r²SCAN+rVV10 gives W adatom (single) on W(110), top layer W_3Ga in composition (remark: the added element's arrangement is assumed) a nearest-neighbour distance to W at the preferred adsorption site of 2.45 Å, a height h at the preferred adsorption site, above the top atom of the clean surface of 1.52 Å, a Bader charge q in the most favorable site of -0.18 e and an absolute value of the Hirshfeld-projected spin moment on the adatom, most stable site of 0.00 Bohr magnetons.